Computed values

[HSE] Mg3VO4 (space group Pm-3m), neutral O vacancy (next to 6 Mg), 32-atom cell: theoretical largest eigenvalue gap in the neighborhood of the Fermi level = 3.239 eV, theoretical gap between the highest occupied and lowest unoccupied levels = 3.239 eV, total magnetization of the cell = 0.000 μB, max. atomic spin moment ms = 2.604 μB
[optPBE-vdW] Pt5NiAs (space group Pmmm), P_As defect, 1/4 substitution (remark: doubtful: it includes the strain energy of another functional's geometry): substitution energy E_sub = -0.51 eV
[GGA-PBEsol] (110)-oriented Heusler HoCu2In surface, 9.2-Å-thick slab: surface energy σ = 1.15 J m-2
[r²SCAN] Mg4La3Sc (space group P4/mmm), neutral La_Mg defect (9-fold site), supercell size: 32 atoms: electronic DOS in a window of about ±0.4 eV centered on the Fermi energy = 1.032 states/eV per atom